Simulation summary

compound & space group & case & functional & remark & ΔE_f [eV] \\
\hline
In3Ga2Al3As8 & Cm & neutral antisite aluminum on the indium sublattice (site 2 of 3), 48-atom cell, from the pure elements & SCAN+rVV10 & doubtful: it includes the strain energy of another functional's geometry & -0.67 \\
Rb2PdN2O4Cl2 & Cmce & neutral interstitial copper atom, 44-atom cell, from the pure elements & r²SCAN & - & 1.76 \\
Ba5Ga2Al3Sn & P-6m2 & neutral Sn vacancy, 44-atom cell, from the pure elements & PET-MAD-S 1.6 (machine-learned potential) & - & 2.63 \\
Y3Au2Ag3 & P31m & neutral interstitial carbon atom, 24-atom cell, from the pure elements & mBEEF & doubtful: it includes the strain energy of another functional's geometry & 2.03 \\